Simulation summary

the Bethe-Salpeter equation (on r²SCAN's bands, from G0W0's gap) gives SrSiN2 (I-42d) (gap: G0W0) a calculated first bright exciton energy (based on the G0W0 gap) of 4.97 eV. HSE gives Be2CuTlTe4 (I-4, no. 82) a calculated minimum direct energy gap of 0.92 eV. r²SCAN gives InMg3 (I4/mmm, no. 139) a solar absorptance of a flat surface of 14 %, a quasi-static Q_LSPR (−ε_1/ε_2) at 300 nm of 4.14, a R at 300 nm of 86 %, a daylight transmittance at a film thickness of 10 nm of 19 % and a difference in %R between polarizations (λ = 300 nm) of 4 points. PBEsol, harmonic gives CuAc2CsSeS3 (Cmcm, no. 63) (element: Cu) a Cu RMS thermal displacement per Cartesian direction at 298 K from PBEsol of 0.164 Å. HSE gives PbIBr (lead bromide iodide) (Pnma, no. 62) a calculated energy gap of 3.50 eV. r²SCAN gives Pb2OClF (Cmme, no. 67) a formation energy of -1.77 eV per atom. a learned potential, on a structure that the potential relaxed and DFT didn't gives RbCs2Te3 (Cmcm, no. 63) a volume after relaxation with a machine-learning interatomic potential instead of DFT of 48.21 Å³ per atom, a MLFF formation energy E_form of the MLFF-optimised structure without DFT re-optimisation of -1.006 eV per atom and a ML-potential decomposition energy (negative if stable, structure relaxed by the potential and not by DFT) of 35 meV/atom. LDA gives ThSb2 (P4/nmm) a magnetization M of 0.00 μ_B/atom. HSE predicts that LiCsBr2 (I-42d, no. 122) has a calculated minimum direct energy gap of 5.34 eV. optB86b-vdW gives Hg2MgSe3 (P3m1, no. 156) a ρ of 6.39 g/cm^3 and a signed distance to the hull of all other phases (positive above) of 35 meV/atom. GGA-PBEsol predicts that SnLi2GeS4 (Cm, no. 8) has a mean refractive index change per unit pressure of 115.35 10⁻³ per GPa, a max. stress optical coefficient (SOC) of 163.86 per TPa, a largest longitudinal-mode acousto-optic figure of merit of 859.83 10⁻¹⁵ s³/kg and a max. Brillouin FOM (n⁷p²/ρv) of 11389.3 10⁻⁹ m² s/kg. r²SCAN+rVV10 predicts that BaPdBi (P-6m2) has a ρ of 8.06 g/cm^3, a signed distance to the hull of all other phases (positive above) of -5 meV/atom, a cohesive energy per atom of 3.92 eV per atom and a DOS at E_F of 0.69 per eV per atom.